formula; symmetry; case; functional; remark; result
Cr4BiSe8; R-3m, rhombohedral; -; HSE12s; -; highest spin moment of any atom 3.247 Bohr magnetons
KMnSbI6; P312, trigonal; -; DFT-LDA; -; highest spin moment of any atom 4.726 Bohr magnetons
NiSnO3; R-3; (0001) surface, 9.2 Å film; GGA-PBEsol; -; highest spin moment of any atom 1.501 Bohr magnetons
CaMnOS; Cmc21, orthorhombic; (100) surface, 5.6 Å thick layer; GGA-PBEsol; not the ground state; highest spin moment of any atom 3.784 Bohr magnetons
Ag2PbMnCl6; R-3; (11-20) surface, 13.3 Å film; GGA-PBEsol; doubtful: the result may have an error that comes from the set-up or the analysis; highest spin moment of any atom 4.384 Bohr magnetons
Mn3Se4Te2; P3m1; neutral Mn vacancy (site 2 of 3), 36-atom cell; HSE; -; highest spin moment of any atom 3.920 Bohr magnetons
Zr2CoPt3Si4; P-4m2, tetragonal; -; r²SCAN; doubtful; highest spin moment of any atom 0.528 Bohr magnetons
ZnCoTe2O6; P21/c, monoclinic; -; PBEsol+SOC; -; "highest spin moment of any atom 2.541 Bohr magnetons; max. abs. orbital moment on a single atom 0.201 Bohr magnetons"